First-principles data

## isolated O adatom on the bare InAs(110) surface
transition-state theory on rev-vdW-DF2 with r2SCAN+rVV10's prefactor results
remark: the same calculation in r2SCAN+rVV10 missed its lab check on barriers; the saddle lies beneath the surface
per-path rate constant for hopping in the direction with the second-lowest barrier at 25 °C: 2e-14 s⁻¹
per-path rate constant for hopping in the direction with the second-lowest barrier at 100 °C: 4.4e-09 s⁻¹
per-path rate constant for hopping in the direction with the second-lowest barrier at 250 °C: 0.0055 s⁻¹
per-path rate constant for hopping in the direction with the second-lowest barrier at 400 °C: 13 s⁻¹